Computed values

With r2SCAN meta-GGA, we obtain for MgCd5ZnTe7 (No. 160) (+1% [11-20] uniaxial strain) a length of lattice vector a of 4.577 angstrom, a c of 78.55 angstrom, a ρ of 5.363 g/cm3, a mean nearest-neighbor separation of 2.789 angstrom, a minimum distance from Te to its nearest neighbors of 2.653 angstrom and a first-shell Te bond distance (max.) of 2.840 angstrom.